Computed values

Task: estimate the r2SCAN+U result for TlNi15CrSi7O32 in R3m.
Answer: bulk elastic modulus 211 GPa

Task: estimate the r²SCAN result for Ru2MnSn in Cmcm.
Answer: bulk elastic modulus 196 GPa

Q: What does r²SCAN give for trigonal Au2Ti7N6 in P-3m1?
A: The bulk elastic modulus is 233 GPa.

Q: What does r2SCAN+rVV10 give for rhombohedral LaTaC2 in R-3m?
A: The bulk elastic modulus is 192 GPa.

Q: What does r²SCAN give for orthorhombic W3AlB3 in Cmcm?
A: The bulk elastic modulus is 297 GPa.

Q: What does r2SCAN+U+rVV10 give for Cu2TiSi4O12 in C2/m?
A: The bulk elastic modulus is 60 GPa.

Task: estimate the r²SCAN result for cubic TmAu2Cd in Fm-3m.
Answer: bulk elastic modulus 106 GPa

Task: estimate the r2SCAN+rVV10 result for triclinic Ba12MoSn4P11 in P1.
Answer: bulk elastic modulus 39 GPa

Task: estimate the r²SCAN result for orthorhombic Ce4CuO9 in Fmmm.
Answer: bulk elastic modulus 182 GPa

Q: What does r²SCAN give for BiWSbO6 in Pca21?
A: The bulk elastic modulus is 53 GPa.

Task: estimate the r²SCAN result for rhombohedral CsPaAsP in R-3m.
Answer: bulk elastic modulus 44 GPa

Task: estimate the r2SCAN+rVV10 result for tetragonal Cu3SbTe4 in I-42m.
Answer: bulk elastic modulus 57 GPa

Task: estimate the r²SCAN result for orthorhombic Fe2AlGeSi in Pmma.
Answer: bulk elastic modulus 129 GPa

Task: estimate the GGA-PBEsol result for cubic Mg2VRh4Al in Fd-3m.
Answer: bulk elastic modulus 184 GPa

Q: What does r2SCAN+U give for ZnCoVO4 in Imma?
A: The bulk elastic modulus is 181 GPa.

Task: estimate the r²SCAN result for Zr2RuSb2 in Pn-3m.
Answer: bulk elastic modulus 118 GPa

Q: What does r²SCAN give for trigonal Ti2TcNi2Ga in P-3m1?
A: The bulk elastic modulus is 189 GPa.

Task: estimate the r²SCAN result for tetragonal Be4ThN4 in P4/nbm.
Answer: bulk elastic modulus 201 GPa

Task: estimate the r2SCAN+rVV10 result for hexagonal WSi2N4 in P63/mmc.
Answer: bulk elastic modulus 141 GPa

Task: estimate the r2SCAN+rVV10 result for trigonal Pt3Se2S4 in P3m1.
Answer: bulk elastic modulus 49 GPa

Q: What does r²SCAN give for cubic ScV2O4 in Fd-3m?
A: The bulk elastic modulus is 189 GPa.

Task: estimate the r²SCAN result for rhombohedral Ca3RuO6 in R-3.
Answer: bulk elastic modulus 115 GPa

Q: What does r²SCAN give for tetragonal PdAu7 in I4/mmm?
A: The bulk elastic modulus is 158 GPa.

Q: What does r²SCAN give for orthorhombic ScCoGa in Pnma?
A: The bulk elastic modulus is 104 GPa.